1. the aqueous cleavage of the In-Sb bond of InCl2(H2O)-SbH2 (a cluster model of InSb) by OH⁻, 3 further explicit waters, etchant at 1 mol/L, hydrolysis: PBE0-D3(BJ)/SMD//B3LYP-D4 (remark: this method missed its lab check; the metal has fewer neighbors than in many solids, so may react far more easily than its film; the metal may hold too few waters; ωB97M-V's barriers on metals are below measured ones) activation free energy at 25 °C (largest rise from the reactants or any earlier minimum) 127.8 kJ/mol, log10(k_Eyring/s⁻¹) per bond at 25 °C with 1 mol/L etchant -9.6